- Rb$_3$Pu$_2$TiSe$_6$ (space group C2/m): r²SCAN+rVV10 total magnetic moment per atom 0.92 μB per atom
- SrMo$_6$Te$_8$ (space group R-3): r²SCAN+rVV10 NN Mo–Mo separation 2.69 Å, Mo–Te nearest-neighbor distance 2.69 Å, Sr–Te nearest-neighbor distance 3.14 Å
- GeAs4S8 (space group F-43m): r²SCAN electron effective mass for density of states calculations 0.80 m_0, effective density of states at the conduction band edge at room temperature 1.8e+19 cm^-3, energy separation to the next conduction band 1.21 eV, m$_h$* 0.72 m_0, hole density-of-states effective mass 3.0 m_0, hole effective density of states (Nv) at room temperature 1.3e+20 cm^-3
- K2InVBr6 (space group P-1): r²SCAN+U+rVV10 VB1–VB2 splitting in the spin channel of the VBM 0.17 eV